First-principles data

With DSH, we obtain for cubic spinel CdIn2O4 a calculated energy gap of 3.53 eV.
Calculations on Cu2MgSrZn2 in P-3m1 with OFR2 yield a calculated energy gap of 0.00 eV.
Calculations on LuIr in P63/mmc (-1.2% uniaxial strain along [0001]) with r2SCAN yield a calculated energy gap of 0.00 eV.
Calculations on Cs2InS4Sc in P-3m1 with LAK yield a calculated energy gap of 2.52 eV.